r²SCAN run on full-Heusler TiRu2Al finished: mean density of states in a window of roughly ±0.2 eV centred on EF = 0.833 states/eV per atom, Fermi-surface average of vF = 3.515 10⁵ m/s
PBE run on Ti6GaAlC2 (space group P4/mmm), on the lattice of Sc6GaAlC2 finished: mean density of states in a window of roughly ±0.2 eV centred on EF = 0.862 states/eV per atom
PBEsol run on Br2 Co1 O2 Ti1, 2D slab, uniaxially strained in-plane by -1%, normal to a shortest lattice vector (remark: doubtful) finished: mean density of states in a window of roughly ±0.2 eV centred on EF = 0.357 states/eV per atom, near-EF spin polarization = -83.72 %
SCAN run on rock-salt ScS (space group Fm-3m, #225), biaxial ε∥ = +1%, (001) plane finished: mean density of states in a window of roughly ±0.2 eV centred on EF = 0.526 states/eV per atom, Fermi-surface average of vF = 7.337 10⁵ m/s, strain-induced change in total energy = 1.688 meV per atom, average in-plane stress (σxx + σyy)/2 (tensile > 0) = 2.453 GPa
PBE run on C4 Hf1 Mo2 Ti1 (space group C2/m, #12), uniaxial [010] strain of -2% finished: mean density of states in a window of roughly ±0.2 eV centred on EF = 0.295 states/eV per atom, strain-induced change in total energy = 6.485 meV per atom, uniaxial stress (tension positive) = -9.919 GPa
PW91 run on NaMnH4 (space group Cmmm) finished: mean density of states in a window of roughly ±0.2 eV centred on EF = 0.198 states/eV per atom, near-EF spin polarization = -70.68 %, largest atomic spin magnetic moment = 2.867 μB
PBEsol run on Ge1 Sn1 (space group R3m, #160) finished: mean density of states in a window of roughly ±0.2 eV centred on EF = 0.118 states/eV per atom
PBE run on W2CoNi (space group Pmmm), +2.25% biaxial strain in the (001) plane, other dimensions held finished: mean density of states in a window of roughly ±0.2 eV centred on EF = 0.781 states/eV per atom, Fermi-surface average of vF = 3.548 10⁵ m/s, strain-induced change in total energy = 24.95 meV per atom, average in-plane stress (σxx + σyy)/2 (tensile > 0) = 12.93 GPa
PBE run on C1 Ge2 Si1 (space group P-4m2, #115) finished: mean density of states in a window of roughly ±0.2 eV centred on EF = 0.052 states/eV per atom
PBEsol run on Co2 Fe1 Mn1 (space group Pmmm, #47), using the FeCo2Pt cell parameters finished: mean density of states in a window of roughly ±0.2 eV centred on EF = 1.591 states/eV per atom, Fermi-surface average of vF = 2.055 10⁵ m/s, near-EF spin polarization = -6.55 %, largest atomic spin magnetic moment = 2.774 μB
PBEsol run on orthorhombic PdGe finished: mean density of states in a window of roughly ±0.2 eV centred on EF = 0.237 states/eV per atom
r²SCAN run on Heusler Ni2MnSn finished: mean density of states in a window of roughly ±0.2 eV centred on EF = 0.517 states/eV per atom, Fermi-surface average of vF = 5.711 10⁵ m/s, near-EF spin polarization = -23.74 %, largest atomic spin magnetic moment = 3.882 μB
PBEsol run on Cr1 Mo1 N2 (space group Pmm2, #25) finished: mean density of states in a window of roughly ±0.2 eV centred on EF = 0.608 states/eV per atom, Fermi-surface average of vF = 3.610 10⁵ m/s
PBEsol run on O6 Ru1 Sn1 Sr2 (space group I4/m, #87) (remark: not the ground state) finished: mean density of states in a window of roughly ±0.2 eV centred on EF = 0.440 states/eV per atom, near-EF spin polarization = -99.39 %, largest atomic spin magnetic moment = 1.071 μB
GFN1-xTB (tight binding) run on Nb1 S4 W1, 2D slab finished: mean density of states in a window of roughly ±0.2 eV centred on EF = 0.798 states/eV per atom
rVV10 run on Bi-IV (space group Cmce, #64), +1.8% shear deformation between [010] and [100] (remark: doubtful: the k-mesh, or the interpolation on it, may be too coarse) finished: mean density of states in a window of roughly ±0.2 eV centred on EF = 0.555 states/eV per atom